Simulation summary

When ordered Sr₀.₅Ca₀.₅Mg₂InSn (Amm2) is calculated with HSE06 hybrid DFT, the density of states within about 0.2 eV of the Fermi level is 0.226 states/eV per atom. When RbNaIn2Si2 (P4mm) is calculated with DFT (PBEsol), the density of states within about 0.2 eV of the Fermi level is 0.171 states/eV per atom, the shear modulus (Hill average) is 10.38 GPa, the Young's modulus (Hill average) is 27.01 GPa, the elastic constant C11 is 50.66 GPa, the elastic constant C12 is 31.88 GPa and the elastic constant C13 is 13.18 GPa.